First-principles data

HSE gives vanadium (V, which isn't a vacancy) on Zr's site in monoclinic ZrO2 (space group P21/c) (charge 0, spin 1/2, about C1 symmetry, nucleus: Zr with 7 O at 2.04 to 2.29 Å, 3.15 Å from the atom with the most spin) (remark: hardly checked against measurements for such a metal; the isotropic part lacks core polarization) a ⁹¹Zr dipolar hyperfine term T (A∥ = a_iso + 2T) of -1.07 MHz.
r2SCAN on HSE06 geometries gives Y on Zr's site next to a vacancy of O in HfZrO4 (space group Pc) (polar orthorhombic phase, Hf and Zr in alternate (001) planes, charge 0, spin 1/2, on the O site with 1 Hf and 2 Zr at a mean 2.11 Å, about C1 symmetry, nucleus: Zr with 6 O at 2.01 to 2.25 Å, 3.59 Å from the atom with the most spin) (remark: the isotropic part lacks core polarization; in a test radical the isotropic part was over 25% off the all-electron value) a ⁹¹Zr dipolar hyperfine term T (A∥ = a_iso + 2T) of -10.3 MHz.